Calculated properties

RhO(OH) in Pmn21 | r2SCAN | shear modulus G: 95 GPa | Young's modulus: 248 GPa
FeAgCsTe2 in I-4m2 | r2SCAN+rVV10 | shear modulus G: 11 GPa | Young's modulus: 30 GPa